Calculated properties

Task: estimate the r²SCAN+rVV10 result for the (011) surface plane of Al2BaSe2S2 (space group No. 66).
Answer: surface energy 0.37 J/m2

Task: estimate the r2SCAN result for the (111) surface plane of ZrHf2Ge2 (space group No. 127).
Answer: surface energy 1.93 J/m2

Q: What does r2SCAN give for the (11-22) surface plane of CoFe3Nb2 (space group No. 194)?
A: The surface energy is 2.64 J/m2.

Q: What does r2SCAN give for the (301) surface plane of InCo2Nd2 (space group No. 127)?
A: The surface energy is 1.11 J/m2.

Q: What does r2SCAN give for the (102) surface plane of zinc aluminum telluride (space group No. 82)?
A: The surface energy is 0.45 J/m2.

Q: What does r2SCAN give for the (121) surface plane of Fe11VY (space group No. 44)?
A: The surface energy is 2.23 J/m2.

Q: What does r2SCAN give for the (131) surface of Ca2Pt8Si (space group Amm2)?
A: The surface energy is 1.57 J/m2.

Task: estimate the r2SCAN result for the (411) surface plane of Zn4Ag5 (space group No. 139) (remark: perhaps lowered by a distortion).
Answer: surface energy 0.97 J/m2